Simulation summary

## In2AlGaZn2O8 (C2/m, no. 12)
PBE results
energy of mixing from Zn2GaAl3O8 and Zn2GaIn3O8 in the R-3m structure: 33.20 meV/atom

## Ni2PdPt(110) (Pmmm, no. 47), 8.7 Å film
EAM (force field) results
surface energy: 1.96 J/m2

## FeB-type TiSi (Pnma, no. 62)
PBEsol results
formation energy: -0.85 eV/atom
experimental value: formation enthalpy -39.2 kcal/mol (298 K)

## Ga2SeS (P3m1, no. 156)
r2SCAN+D4 results
calculated band gap: 1.57 eV

## GaZnPtSr(11-20) (R3m, no. 160), 6.5 Å film
PBEsol results
work function: 2.92 eV

## delafossite PdCoO2 (R-3m), (11-20) surface, 7.0 Å film
PBEsol results
density of states within about 0.2 eV of the Fermi level: 0.586 states/eV per atom

## Al2PAs (Cm), neutral P-on-As antisite, under -3.6% of biaxial strain in the (11-20) plane ({110} on the underlying cubic axes), 36-atom cell, from the pure elements
LDA results
remark: doubtful: it includes the strain energy of another functional's geometry
formation energy: -0.32 eV

## ReTiSi(10-10) (P-62m, no. 189), 13.7 Å film
PBEsol results
surface energy: 3.04 J/m2

## AgO(101) (P4_2/mmc, no. 131), 5.6 Å film
PBEsol results
work function: 5.69 eV

## HfSn2S5Se (Cm), sheet, 1 layer
PET-OMat-S+D3(BJ) (machine-learned potential) results
formation energy: -0.76 eV/atom

## InBiO3 (R32, no. 155), neutral indium vacancy (VIn), 30-atom cell
PBEsol results
calculated widest gap near the Fermi level: 1.013 eV
calculated gap between filled and empty levels: 0.000 eV

## Zn3HgS4 (Pm, no. 6), neutral sulfur vacancy (VS) (site 3 of 4), under +2% of biaxial strain in the (010) plane ({11-20} on the underlying hexagonal axes), 32-atom cell, from the pure elements
r2SCAN+D4 results
formation energy: 4.37 eV

## Cd3ZnBe2Te6 (P1, no. 1)
PBE results
remark: doubtful: it includes the strain energy of another functional's geometry
energy of mixing from BeZn2Te3 and BeCd2Te3 in the Imm2 structure: 4.152 meV/atom

## ScGe2SbS5 (P3m1, no. 156), nanosheet, 2 layers
rev-vdW-DF2 results
remark: doubtful
work function: 6.61 eV

## Al8Te2Se3S3 (Cm, no. 8), nanosheet, 1 layer
r2SCAN+D3(BJ) results
calculated band gap: 1.70 eV

## Au2Sc4LiNaO8 (P-1, no. 2)
SevenNet-l3i5 (machine-learned potential) results
shear modulus (Hill average): 32.17 GPa
Young's modulus (Hill average): 87.65 GPa
highest zone-centre vibration of the computed cell: 612.1 cm⁻¹
energy of mixing from NaSc2AuO4 and LiSc2AuO4 in the C2/m structure: 4.658 meV/atom